DFT results

1. (101) surface of α-cristobalite SiO₂ with 4.9 Q³ silanols per nm², reaction O-H* + TiF4 → O-TiF3* + HF (first ligand exchange), cell area 1.63 nm²: transition-state theory on r²SCAN+rVV10 (remark: this method missed its lab check on barriers; the products lie above the transition state) log_10 r for barrier crossing from the gas phase (r in s⁻¹ per unoccupied site, p = 1 Torr, T = 200 °C) 3.6, log_10 r for barrier crossing from the gas phase (r in s⁻¹ per unoccupied site, p = 1 Torr, T = 300 °C) 3.0, log_10 r for barrier crossing from the gas phase (r in s⁻¹ per unoccupied site, p = 1 Torr, T = 400 °C) 2.5, base-10 log of the elementary-step rate constant, in s⁻¹, from the adsorbed initial state at 100 °C 2.8, base-10 log of the elementary-step rate constant, in s⁻¹, from the adsorbed initial state at 200 °C 4.6, base-10 log of the elementary-step rate constant, in s⁻¹, from the adsorbed initial state at 300 °C 5.9
2. Cl-terminated Si(001)-(2×1) with rebonded SB steps, reaction H(g) + Cl* → HCl(g) (abstraction by a radical) at a surface Si atom that is rebonded to a step, 4.73 nm² supercell: transition-state theory on r²SCAN+rVV10 (remark: this method missed its lab check on barriers) lg(r/s⁻¹) per free surface site, gas → TS, 1 Torr, 400 °C 4.5, lg(r/s⁻¹) per free surface site, gas → TS, 1 Torr, 600 °C 4.8, lg(r/s⁻¹) per free surface site, gas → TS, 1 Torr, 800 °C 5.1, lg(r/s⁻¹) per free surface site, gas → TS, 1 Torr, 1000 °C 5.2